crystal  space group  case  theory  result
tetragonal ScTi4Ir5 (110) surface  P4/mmm, tetragonal  thickness t = 4.2 Å  DFT-HSE06  theoretical energy band gap 0.00 eV
orthorhombic ordered Ga0.75Al0.25P0.75Sb0.25  Amm2, orthorhombic  Zn replacing Al (Zn_{Al}), on 1 of 4 sublattice sites  r2SCAN+rVV10  theoretical energy gap between occupied and unoccupied states 0.000 eV